DFT results

crystal, symmetry, system, method, remark, result
an adatom of Ti on free-standing monolayer TiS3, -, -, DFT-HSE06, depends on the cell's size; such values missed their lab check, (2+/+) level relative to the valence band maximum -0.07 eV; (2+/+) level's depth below the conduction band minimum 1.16 eV; ε(+2/+1) vs. vacuum -5.84 eV
clean diamond (001) 2x1, -, "neutral As atom on C's site, 1.01 nm² simulation cell", HSE06-D3(BJ)//r²SCAN+rVV10, "r2SCAN+rVV10 missed its lab check; a carrier lies partly on the slab's underside; its electronic state is in doubt; the reference's carrier lies at the surface, so it depends on that one's depth", "E_seg(9→2), negative = favourable -4.10 eV; E(layer 3, between dimer rows) − E(layer 9) -3.21 eV; layer-9-to-layer-4 segregation energy, inter-row position, negative values favour segregation -2.29 eV; fourth-layer segregation energy under a dimer row, referenced to the ninth layer, negative if favourable 0.29 eV; energy change on moving the atom from the ninth to the sixth layer -0.45 eV"
molybdenum phosphide, P6̄m2, "vacancy-assisted Mg migration, Mo-site substitutional–vacancy pair, vacancy also on the Mo site", DFT-r2SCAN, not checked against measurements; a structure wasn't relaxed in its final electronic state, binding energy of the solute–vacancy pair (positive values mean binding) 0.20 eV
gas-phase reaction Ru(EtCp)(dmpd) + Si(NH2)4 → Ru(dmpd)(NH2) + Si(NH2)3(cyclo[C(CH2CH3)CHCHCHCH]), -, "second reactant: a molecular model of an amino group; surface modeled: silicon nitride; dmpd: 2,4-dimethylpentadienyl", ωB97X-D3(BJ), -, r_Ru–N (new bond in product 1) 1.90 Å; MBO of the newly formed Ru–N bond in product 1 0.91; Hirshfeld partial charge on the Ru atom of the first product 0.39 e; length of the new silicon–carbon bond in the second reaction product 1.92 Å; Mayer bond order (MBO) of the newly formed Si–C bond in the second product 0.85; q_Hirshfeld(Si) in product 2 0.45 e